Simulation summary

| compound | system | functional | remark | Arrhenius activation energy referenced to the adsorbed state at 250 °C [eV] | log10 of the forward rate constant from the adsorbed state (s⁻¹) at 250 °C | log10 of the backward rate constant (s⁻¹) at 250 °C | log10 of the reactive uptake coefficient at 250 °C |
|---|---|---|---|---|---|---|---|
| amorphous HfO₂ slab terminated by 6.7 F per nm² | reaction [C6H6N]H* + Ru(EtCp)2 → [C6H6N]Ru(EtCp)* + EtCpH (Ru(EtCp)2 = bis(ethylcyclopentadienyl)ruthenium) at a full inhibitor layer of aniline (bound by aniline → aniline*; 3.3 per nm²), 1.19 nm² slab cell, gas phase at 10 Pa | transition-state theory on HSE06-D3(BJ)//r2SCAN+rVV10 | not checked against measurements; a higher saddle may lie on the way; a spectator ligand has slipped on or left its metal; one patch of a glass that a learned potential made; the slab has a lower form; with estimated vibrations | 4.71 | -32.0 | 6.8 | -42.8 |